First-principles data

Task: estimate the PBEsol result for a two-dimensional crystal of MoSe$_2$ (+0.5% uniaxial strain along a shortest lattice vector).
Answer: energy relative to the unstrained cell 0.244 meV/atom and uniaxial stress, positive in tension 0.553 N/m

Task: estimate the PET-OMat-S+D3(BJ) (machine-learned potential) result for Zn$_3$HgS$_3$Se (space group Pm).
Answer: bulk modulus 66 GPa

Task: estimate the LDA result for NaO$_4$I (space group I4$_1$/a).
Answer: lowest optical phonon at the zone centre (negative if imaginary) 92.65 cm⁻¹

Q: What does LDA give for HfPtSe2Te2 (space group Pm) (on the lattice of HfZrSe2Te2)?
A: The density of states within about 0.2 eV of the Fermi level is 0.229 states/eV per atom.